DFT results

SrB₂S₄ [P2/m, no. 10], As at the S position (As_S) (site 1 of 2), 1/16 substitution
functional: AM05
theoretical widest band gap in the vicinity of the Fermi level: 1.542 eV
theoretical ε(lowest unoccupied) − ε(highest occupied): 0.265 eV

CuSc₂S₂Te₂O₁₄ [P-1, no. 2]
functional: HSE06 hybrid DFT
maximum atom-resolved spin moment: 0.748 Bohr magnetons